Relaxed structures from a DFT study of Cr on Ru's site at the intrinsic stacking fault on (111) in Ru (Fm-3m)

They can include metastable forms and reference structures, such as a clean host or a free molecule. Learned potentials proposed many of the starting structures, and made any amorphous part.

A guest at one site (CrRu131, net moment 1.4 μB), relaxed in r2SCAN:
132
Lattice="8.0305 -4.6364 0 0 9.2729 0 0 0 23.9451" pbc="T T T"
Ru 4.013 -2.317 0.044
Ru 6.695 -2.317 0.044
Ru 2.677 -0.001 0.042
Ru 1.338 2.319 0.042
Ru 4.016 2.319 0.042
Ru 6.689 2.32 0.044
Ru 0 4.633 0.044
Ru 5.354 4.633 0.044
Ru 1.341 6.956 0.044
Ru 0.008 0.005 0.051
Ru 5.346 0.005 0.051
Ru 2.677 4.627 0.051
Ru 5.354 -3.091 2.229
Ru 8.029 -3.091 2.229
Ru 4.016 -0.774 2.229
Ru 6.693 -0.773 2.229
Cr 2.677 1.545 2.229
Ru 5.355 1.546 2.229
Ru 1.337 3.865 2.229
Ru 4.016 3.865 2.229
Ru 6.692 3.863 2.229
Ru 0 6.182 2.229
Ru 2.677 6.183 2.229
Ru 1.338 8.499 2.229
Ru 6.695 -3.865 4.42
Ru 2.677 -1.536 4.413
Ru 5.354 -1.542 4.42
Ru 1.338 0.772 4.42
Ru 4.016 0.772 4.42
Ru 6.689 0.771 4.42
Ru 0.008 3.086 4.413
Ru 2.677 3.092 4.42
Ru 5.346 3.086 4.413
Ru 1.341 5.407 4.42
Ru 4.012 5.407 4.42
Ru 0 7.731 4.42
Ru 6.69 -2.317 6.594
Ru 0.001 0 6.588
Ru 2.677 0.003 6.593
Ru 5.353 0 6.588
Ru 8.029 0.001 6.594
Ru 1.341 2.316 6.593
Ru 4.012 2.316 6.593
Ru 6.694 2.319 6.594
Ru 2.677 4.636 6.588
Ru 5.356 4.638 6.594
Ru 1.338 6.953 6.594
Ru 4.015 6.953 6.594
Ru 5.354 -3.091 8.795
Ru 1.339 -0.774 8.8
Ru 4.015 -0.774 8.8
Ru 6.692 -0.772 8.799
Ru 0 1.546 8.8
Ru 2.677 1.545 8.801
Ru 5.354 1.546 8.8
Ru 1.337 3.864 8.8
Ru 4.016 3.864 8.8
Ru 6.693 3.864 8.799
Ru 0 6.182 8.795
Ru 2.677 6.181 8.799
Ru 6.692 -3.864 10.962
Ru 2.677 -1.546 10.963
Ru 5.354 -1.546 10.962
Ru 1.338 0.773 10.963
Ru 4.015 0.773 10.963
Ru 6.692 0.773 10.962
Ru 0 3.091 10.963
Ru 2.677 3.091 10.963
Ru 5.354 3.091 10.963
Ru 1.338 5.41 10.962
Ru 4.015 5.41 10.962
Ru 0 7.727 10.962
Ru 5.354 -3.091 13.07
Ru 1.338 -0.773 13.07
Ru 4.015 -0.773 13.07
Ru 6.692 -0.773 13.07
Ru 0 1.545 13.07
Ru 2.677 1.545 13.071
Ru 5.354 1.545 13.07
Ru 1.338 3.864 13.07
Ru 4.015 3.864 13.07
Ru 6.692 3.864 13.07
Ru 0 6.182 13.07
Ru 2.677 6.182 13.07
Ru 6.692 -3.864 15.233
Ru 5.354 -1.546 15.233
Ru 8.03 -1.545 15.234
Ru 1.338 0.772 15.234
Ru 4.016 0.772 15.234
Ru 6.692 0.773 15.233
Ru 2.677 3.092 15.234
Ru 5.355 3.091 15.234
Ru 1.338 5.409 15.233
Ru 4.015 5.409 15.233
Ru 0 7.727 15.233
Ru 2.677 7.726 15.234
Ru 4.015 -2.318 17.441
Ru 6.692 -2.318 17.441
Ru 0 0 17.44
Ru 2.677 0 17.44
Ru 5.354 0 17.44
Ru 1.338 2.318 17.44
Ru 4.015 2.318 17.44
Ru 6.692 2.318 17.441
Ru 0 4.636 17.441
Ru 2.677 4.637 17.44
Ru 5.354 4.636 17.441
Ru 1.339 6.955 17.441
Ru 5.354 -3.091 19.619
Ru 1.337 -0.772 19.613
Ru 4.016 -0.772 19.613
Ru 6.693 -0.773 19.615
Ru 0 1.544 19.613
Ru 2.677 1.545 19.613
Ru 5.354 1.544 19.613
Ru 1.339 3.865 19.613
Ru 4.014 3.865 19.613
Ru 6.691 3.863 19.615
Ru 0 6.182 19.619
Ru 2.677 6.183 19.615
Ru 2.677 -1.544 21.809
Ru 5.355 -1.548 21.803
Ru 1.342 0.775 21.804
Ru 4.012 0.775 21.804
Ru 6.695 0.773 21.803
Ru 0.001 3.09 21.809
Ru 2.677 3.087 21.804
Ru 5.353 3.09 21.809
Ru 8.029 3.089 21.803
Ru 1.337 5.412 21.803
Ru 4.017 5.412 21.803
Ru 6.689 5.409 21.803

A guest at one site (CrRu131, net moment 0.7 μB), relaxed in r2SCAN:
132
Lattice="8.0305 -4.6364 0 0 9.2729 0 0 0 23.9451" pbc="T T T"
Ru 4.016 -2.318 0.044
Ru 6.692 -2.318 0.044
Ru 0 0 0.045
Ru 2.677 0 0.045
Ru 5.354 0 0.044
Ru 1.338 2.319 0.045
Ru 4.016 2.318 0.044
Ru 6.692 2.318 0.044
Ru 0 4.637 0.044
Ru 2.677 4.637 0.044
Ru 5.353 4.636 0.044
Ru 1.338 6.954 0.044
Ru 5.354 -3.091 2.231
Ru 1.338 -0.773 2.229
Ru 4.014 -0.772 2.229
Ru 6.693 -0.773 2.231
Ru 0 1.545 2.229
Ru 2.677 1.545 2.229
Ru 5.353 1.545 2.231
Ru 1.338 3.862 2.229
Ru 4.015 3.863 2.231
Ru 6.693 3.864 2.229
Ru 0 6.183 2.231
Ru 2.677 6.183 2.231
Ru 2.678 -1.546 4.421
Ru 5.355 -1.546 4.423
Ru 1.338 0.773 4.42
Ru 4.016 0.772 4.421
Ru 6.692 0.773 4.423
Ru 0 3.092 4.421
Ru 2.677 3.092 4.421
Ru 5.352 3.09 4.423
Ru 8.03 3.09 4.421
Ru 1.338 5.411 4.423
Ru 4.015 5.409 4.423
Ru 6.691 5.409 4.421
Ru 4.016 -2.318 6.593
Ru 6.695 -2.32 6.6
Ru 0.003 0.002 6.593
Ru 2.674 0.002 6.593
Ru 5.354 0 6.593
Ru 1.338 2.315 6.593
Ru 4.013 2.317 6.6
Ru 6.692 2.318 6.593
Ru 0 4.637 6.593
Ru 2.677 4.637 6.593
Ru 5.354 4.636 6.593
Ru 1.338 6.958 6.6
Ru 5.355 -3.09 8.804
Ru 1.338 -0.768 8.806
Ru 4.011 -0.77 8.8
Ru 6.692 -0.775 8.804
Ru 0.004 1.543 8.806
Ru 2.672 1.543 8.806
Ru 5.352 1.547 8.804
Ru 1.338 3.859 8.8
Ru 4.016 3.862 8.804
Ru 6.696 3.866 8.8
Ru 0.002 6.183 8.804
Ru 2.675 6.183 8.804
Ru 6.705 -3.868 10.961
Ru 2.675 -1.532 10.961
Ru 5.353 -1.545 10.962
Cr 1.338 0.773 10.973
Ru 4.003 0.768 10.961
Ru 6.692 0.773 10.963
Ru 0.011 3.082 10.961
Ru 2.666 3.082 10.961
Ru 5.354 3.091 10.962
Ru 1.338 5.409 10.962
Ru 4.015 5.409 10.963
Ru 0.002 7.741 10.961
Ru 5.356 -3.091 13.067
Ru 1.338 -0.762 13.061
Ru 4.013 -0.772 13.068
Ru 6.693 -0.775 13.067
Ru 0.009 1.54 13.061
Ru 2.668 1.54 13.061
Ru 5.352 1.546 13.067
Ru 1.338 3.861 13.068
Ru 4.014 3.862 13.067
Ru 6.694 3.865 13.068
Ru 0.001 6.184 13.067
Ru 2.676 6.184 13.067
Ru 6.69 -3.861 15.237
Ru 5.355 -1.546 15.228
Ru 8.027 -1.545 15.237
Ru 1.338 0.773 15.214
Ru 4.017 0.776 15.237
Ru 6.692 0.773 15.23
Ru 2.681 3.091 15.237
Ru 5.352 3.09 15.228
Ru 1.338 5.411 15.228
Ru 4.015 5.409 15.23
Ru 0.002 7.724 15.237
Ru 2.675 7.724 15.237
Ru 4.013 -2.317 17.437
Ru 6.694 -2.319 17.438
Ru 0 0 17.441
Ru 2.677 0 17.441
Ru 5.352 0.001 17.437
Ru 1.338 2.318 17.441
Ru 4.014 2.317 17.438
Ru 6.694 2.319 17.437
Ru 0 4.634 17.437
Ru 2.677 4.634 17.437
Ru 5.356 4.638 17.437
Ru 1.338 6.957 17.438
Ru 5.353 -3.091 19.614
Ru 1.338 -0.772 19.613
Ru 4.015 -0.773 19.611
Ru 6.692 -0.772 19.614
Ru 0.001 1.545 19.613
Ru 2.676 1.545 19.613
Ru 5.355 1.545 19.614
Ru 1.338 3.863 19.611
Ru 4.016 3.865 19.614
Ru 6.692 3.864 19.611
Ru 0 6.181 19.614
Ru 2.677 6.181 19.614
Ru 6.693 -3.863 21.804
Ru 2.676 -1.545 21.804
Ru 5.354 -1.546 21.804
Ru 1.338 0.773 21.804
Ru 4.015 0.773 21.804
Ru 6.692 0.773 21.802
Ru 0 3.09 21.804
Ru 2.677 3.09 21.804
Ru 5.353 3.091 21.804
Ru 1.338 5.41 21.804
Ru 4.015 5.409 21.802
Ru 0.001 7.728 21.804

A guest at one site (CrRu131, net moment 1.4 μB), relaxed in r2SCAN:
132
Lattice="8.0305 -4.6364 0 0 9.2729 0 0 0 23.9451" pbc="T T T"
Ru 4.015 -2.318 0.045
Ru 6.692 -2.318 0.045
Ru 0.001 0 0.043
Ru 2.677 0 0.044
Ru 5.353 0 0.043
Ru 1.338 2.318 0.044
Ru 4.016 2.318 0.044
Ru 6.692 2.318 0.045
Ru 0 4.636 0.045
Ru 2.677 4.636 0.043
Ru 5.353 4.636 0.045
Ru 1.338 6.955 0.045
Ru 5.354 -3.091 2.234
Ru 1.337 -0.772 2.229
Ru 4.017 -0.772 2.229
Ru 6.693 -0.773 2.232
Ru 0 1.544 2.229
Ru 2.677 1.545 2.229
Ru 5.354 1.544 2.229
Ru 1.34 3.865 2.229
Ru 4.014 3.865 2.229
Ru 6.692 3.863 2.232
Ru 0 6.182 2.234
Ru 2.677 6.182 2.232
Ru 2.677 -1.545 4.423
Ru 5.355 -1.547 4.419
Ru 1.341 0.774 4.42
Ru 4.013 0.774 4.42
Ru 6.694 0.773 4.419
Ru 0 3.091 4.423
Ru 2.677 3.088 4.42
Ru 5.354 3.091 4.423
Ru 8.03 3.089 4.419
Ru 1.337 5.411 4.419
Ru 4.016 5.411 4.419
Ru 6.69 5.409 4.419
Ru 4.012 -2.317 6.592
Ru 6.695 -2.316 6.592
Ru 0.008 0.004 6.6
Ru 2.677 0.002 6.596
Ru 5.346 0.004 6.6
Ru 1.34 2.317 6.596
Ru 4.013 2.317 6.596
Ru 6.69 2.32 6.592
Ru -0.001 4.633 6.592
Ru 2.677 4.628 6.6
Ru 5.354 4.633 6.592
Ru 1.342 6.956 6.592
Ru 5.354 -3.091 8.8
Ru 1.336 -0.771 8.8
Ru 4.018 -0.771 8.8
Ru 6.69 -0.772 8.8
Ru 0 1.543 8.8
Cr 2.677 1.545 8.787
Ru 5.354 1.543 8.8
Ru 1.341 3.865 8.8
Ru 4.013 3.865 8.8
Ru 6.694 3.865 8.8
Ru 0 6.182 8.8
Ru 2.677 6.18 8.8
Ru 6.692 -3.864 10.963
Ru 2.677 -1.541 10.957
Ru 5.354 -1.545 10.963
Ru 1.345 0.777 10.959
Ru 4.008 0.777 10.959
Ru 6.692 0.773 10.963
Ru 0.004 3.089 10.957
Ru 2.677 3.083 10.959
Ru 5.35 3.089 10.957
Ru 1.339 5.409 10.963
Ru 4.015 5.409 10.963
Ru 0 7.727 10.963
Ru 5.354 -3.091 13.071
Ru 1.338 -0.773 13.072
Ru 4.015 -0.773 13.072
Ru 6.692 -0.773 13.067
Ru 0 1.545 13.072
Ru 2.677 1.545 13.066
Ru 5.354 1.545 13.072
Ru 1.338 3.864 13.072
Ru 4.015 3.864 13.072
Ru 6.692 3.864 13.067
Ru 0 6.182 13.071
Ru 2.677 6.182 13.067
Ru 6.693 -3.864 15.235
Ru 2.677 -1.543 15.225
Ru 5.354 -1.544 15.235
Ru 1.336 0.771 15.234
Ru 4.018 0.771 15.234
Ru 6.691 0.772 15.235
Ru 0.002 3.09 15.225
Ru 2.677 3.094 15.234
Ru 5.351 3.09 15.225
Ru 1.339 5.409 15.235
Ru 4.014 5.409 15.235
Ru 0 7.728 15.235
Ru 4.016 -2.319 17.441
Ru 6.691 -2.318 17.441
Ru 0 0 17.439
Ru 2.677 0.001 17.44
Ru 5.354 0 17.439
Ru 1.34 2.318 17.44
Ru 4.014 2.318 17.44
Ru 6.693 2.318 17.441
Ru 0 4.637 17.441
Ru 2.677 4.637 17.439
Ru 5.354 4.637 17.441
Ru 1.338 6.954 17.441
Ru 5.354 -3.091 19.61
Ru 1.339 -0.773 19.614
Ru 4.014 -0.773 19.614
Ru 6.693 -0.773 19.615
Ru 0 1.546 19.614
Ru 2.677 1.545 19.612
Ru 5.353 1.546 19.614
Ru 1.338 3.863 19.614
Ru 4.016 3.863 19.614
Ru 6.692 3.863 19.615
Ru 0 6.182 19.61
Ru 2.677 6.183 19.615
Ru 6.692 -3.864 21.805
Ru 2.677 -1.546 21.804
Ru 5.354 -1.546 21.805
Ru 1.338 0.772 21.805
Ru 4.016 0.772 21.805
Ru 6.692 0.773 21.805
Ru -0.001 3.091 21.804
Ru 2.677 3.091 21.805
Ru 5.354 3.091 21.804
Ru 1.338 5.409 21.805
Ru 4.015 5.409 21.805
Ru 0 7.727 21.805

A guest at one site (CrRu131, net moment 1.6 μB), relaxed in r2SCAN:
132
Lattice="8.0305 -4.6364 0 0 9.2729 0 0 0 23.9451" pbc="T T T"
Ru 4.016 -2.318 0.046
Ru 6.693 -2.317 0.044
Ru 0 0 0.043
Ru 2.677 -0.001 0.044
Ru 5.354 0 0.049
Ru 1.337 2.319 0.044
Ru 4.015 2.318 0.046
Ru 6.691 2.319 0.044
Ru 0 4.637 0.046
Ru 2.677 4.636 0.049
Ru 5.353 4.635 0.044
Ru 1.34 6.955 0.044
Ru 5.355 -3.091 2.234
Ru 1.335 -0.771 2.229
Ru 4.018 -0.772 2.227
Ru 6.69 -0.771 2.227
Ru 0 1.542 2.229
Ru 2.676 1.545 2.234
Ru 5.353 1.543 2.227
Ru 1.34 3.866 2.227
Ru 4.012 3.864 2.227
Ru 6.695 3.866 2.229
Ru 0 6.183 2.234
Ru 2.678 6.179 2.227
Ru 6.691 -3.863 4.416
Ru 2.669 -1.541 4.428
Ru 5.353 -1.548 4.419
Ru 1.339 0.773 4.416
Ru 4.013 0.774 4.419
Ru 6.695 0.774 4.419
Ru 0 3.081 4.428
Ru 2.677 3.088 4.419
Ru 5.362 3.096 4.428
Ru 1.336 5.41 4.419
Ru 4.018 5.411 4.419
Ru 0 7.727 4.416
Ru 4.016 -2.318 6.593
Ru 6.69 -2.317 6.593
Cr 0 0 6.594
Ru 2.679 0.001 6.593
Ru 5.354 0 6.592
Ru 1.34 2.32 6.593
Ru 4.015 2.318 6.593
Ru 6.692 2.316 6.593
Ru 0 4.637 6.593
Ru 2.677 4.636 6.592
Ru 5.352 4.637 6.593
Ru 1.339 6.953 6.593
Ru 5.362 -3.096 8.795
Ru 1.343 -0.776 8.802
Ru 4.01 -0.775 8.8
Ru 6.697 -0.776 8.8
Ru 2.669 1.541 8.795
Ru 0 1.551 8.802
Ru 5.354 1.551 8.8
Ru 1.334 3.86 8.8
Ru 4.021 3.861 8.8
Ru 6.687 3.861 8.802
Ru 0 6.191 8.795
Ru 2.676 6.188 8.8
Ru 6.692 -3.864 10.963
Ru 2.675 -1.544 10.96
Ru 5.353 -1.546 10.962
Ru 1.338 0.773 10.963
Ru 4.015 0.774 10.962
Ru 6.693 0.772 10.962
Ru 0 3.089 10.96
Ru 2.678 3.09 10.962
Ru 5.355 3.092 10.96
Ru 1.337 5.409 10.962
Ru 4.016 5.41 10.962
Ru 0 7.727 10.963
Ru 5.354 -3.091 13.069
Ru 1.338 -0.772 13.072
Ru 4.015 -0.772 13.068
Ru 6.692 -0.773 13.068
Ru 0 1.545 13.072
Ru 2.676 1.545 13.069
Ru 5.354 1.545 13.068
Ru 1.339 3.864 13.068
Ru 4.015 3.864 13.068
Ru 6.693 3.864 13.072
Ru 0 6.183 13.069
Ru 2.677 6.182 13.068
Ru 6.693 -3.864 15.234
Ru 2.677 -1.546 15.231
Ru 5.353 -1.545 15.234
Ru 1.338 0.772 15.234
Ru 4.016 0.773 15.234
Ru 6.692 0.772 15.234
Ru 0 3.092 15.231
Ru 2.678 3.092 15.234
Ru 5.353 3.091 15.231
Ru 1.338 5.408 15.234
Ru 4.014 5.41 15.234
Ru 0 7.728 15.234
Ru 4.016 -2.318 17.44
Ru 6.692 -2.319 17.44
Ru 0 0 17.439
Ru 2.677 0.001 17.44
Ru 5.354 0 17.439
Ru 1.339 2.318 17.44
Ru 4.015 2.318 17.44
Ru 6.693 2.318 17.44
Ru 0 4.637 17.44
Ru 2.677 4.636 17.439
Ru 5.354 4.637 17.44
Ru 1.338 6.955 17.44
Ru 5.353 -3.091 19.613
Ru 1.339 -0.773 19.615
Ru 4.015 -0.773 19.614
Ru 6.692 -0.773 19.614
Ru 0 1.546 19.615
Ru 2.678 1.546 19.613
Ru 5.354 1.545 19.614
Ru 1.338 3.864 19.614
Ru 4.015 3.864 19.614
Ru 6.692 3.863 19.615
Ru 0 6.181 19.613
Ru 2.677 6.182 19.614
Ru 6.692 -3.864 21.803
Ru 2.677 -1.545 21.804
Ru 5.354 -1.546 21.805
Ru 1.338 0.773 21.803
Ru 4.015 0.773 21.805
Ru 6.692 0.773 21.805
Ru 0 3.091 21.804
Ru 2.676 3.091 21.805
Ru 5.354 3.091 21.804
Ru 1.338 5.41 21.805
Ru 4.016 5.409 21.805
Ru 0 7.727 21.803

A guest at one site (CrRu131, net moment 1.5 μB), relaxed in r2SCAN:
132
Lattice="8.0305 -4.6364 0 0 9.2729 0 0 0 23.9451" pbc="T T T"
Ru 4.015 -2.318 0.044
Ru 6.692 -2.318 0.044
Cr 0 0 0.044
Ru 2.677 0 0.044
Ru 5.354 0 0.044
Ru 1.338 2.318 0.044
Ru 4.015 2.318 0.044
Ru 6.692 2.318 0.044
Ru 0 4.636 0.044
Ru 2.677 4.636 0.044
Ru 5.354 4.636 0.044
Ru 1.338 6.955 0.044
Ru 5.362 -3.096 2.223
Ru 1.34 -0.774 2.23
Ru 4.013 -0.775 2.229
Ru 6.695 -0.774 2.229
Ru 0 1.547 2.23
Ru 2.669 1.541 2.223
Ru 5.354 1.549 2.229
Ru 1.336 3.862 2.229
Ru 4.018 3.862 2.229
Ru 6.691 3.863 2.23
Ru 0 6.191 2.223
Ru 2.677 6.185 2.229
Ru 6.695 -3.866 4.419
Ru 2.675 -1.544 4.416
Ru 5.352 -1.544 4.42
Ru 1.335 0.771 4.419
Ru 4.018 0.773 4.42
Ru 6.691 0.771 4.42
Ru 0 3.089 4.416
Ru 2.678 3.093 4.42
Ru 5.355 3.092 4.416
Ru 1.339 5.407 4.42
Ru 4.013 5.409 4.42
Ru 0 7.731 4.419
Ru 4.015 -2.318 6.591
Ru 6.691 -2.318 6.593
Ru 0 0 6.594
Ru 2.677 0.001 6.593
Ru 5.354 0 6.588
Ru 1.34 2.318 6.593
Ru 4.016 2.319 6.591
Ru 6.693 2.317 6.593
Ru 0 4.636 6.591
Ru 2.677 4.636 6.588
Ru 5.353 4.637 6.593
Ru 1.338 6.954 6.593
Ru 5.355 -3.091 8.8
Ru 1.338 -0.773 8.8
Ru 4.015 -0.773 8.799
Ru 6.692 -0.773 8.799
Ru 0 1.546 8.8
Ru 2.676 1.545 8.8
Ru 5.354 1.546 8.799
Ru 1.338 3.863 8.799
Ru 4.016 3.864 8.799
Ru 6.692 3.864 8.8
Ru 0 6.183 8.8
Ru 2.677 6.182 8.799
Ru 6.692 -3.863 10.963
Ru 2.677 -1.546 10.962
Ru 5.354 -1.545 10.963
Ru 1.339 0.773 10.963
Ru 4.015 0.773 10.963
Ru 6.692 0.773 10.963
Ru 0 3.091 10.962
Ru 2.677 3.091 10.963
Ru 5.353 3.091 10.962
Ru 1.339 5.409 10.963
Ru 4.015 5.409 10.963
Ru 0 7.727 10.963
Ru 5.353 -3.091 13.071
Ru 1.339 -0.773 13.071
Ru 4.015 -0.773 13.071
Ru 6.692 -0.773 13.071
Ru 0 1.546 13.071
Ru 2.677 1.546 13.071
Ru 5.354 1.545 13.071
Ru 1.339 3.864 13.071
Ru 4.015 3.864 13.071
Ru 6.692 3.863 13.071
Ru 0 6.182 13.071
Ru 2.677 6.182 13.071
Ru 6.692 -3.864 15.233
Ru 2.676 -1.545 15.233
Ru 5.354 -1.546 15.234
Ru 1.338 0.773 15.233
Ru 4.015 0.773 15.234
Ru 6.692 0.773 15.234
Ru 0 3.09 15.233
Ru 2.677 3.091 15.234
Ru 5.355 3.091 15.233
Ru 1.338 5.41 15.234
Ru 4.016 5.409 15.234
Ru 0 7.727 15.233
Ru 4.016 -2.319 17.442
Ru 6.693 -2.317 17.44
Ru 0 0 17.439
Ru 2.677 -0.001 17.44
Ru 5.354 0 17.445
Ru 1.338 2.319 17.44
Ru 4.015 2.318 17.442
Ru 6.691 2.318 17.44
Ru 0 4.637 17.442
Ru 2.677 4.636 17.445
Ru 5.353 4.635 17.44
Ru 1.34 6.955 17.44
Ru 5.355 -3.092 19.618
Ru 1.335 -0.771 19.614
Ru 4.018 -0.773 19.613
Ru 6.691 -0.771 19.613
Ru 0 1.542 19.614
Ru 2.675 1.544 19.618
Ru 5.352 1.544 19.613
Ru 1.339 3.866 19.613
Ru 4.013 3.864 19.613
Ru 6.695 3.866 19.614
Ru 0 6.184 19.618
Ru 2.678 6.18 19.613
Ru 6.691 -3.863 21.804
Ru 2.669 -1.541 21.81
Ru 5.354 -1.549 21.804
Ru 1.34 0.774 21.804
Ru 4.013 0.775 21.804
Ru 6.695 0.774 21.804
Ru 0 3.082 21.81
Ru 2.677 3.088 21.804
Ru 5.362 3.096 21.81
Ru 1.336 5.411 21.804
Ru 4.018 5.411 21.804
Ru 0 7.726 21.804
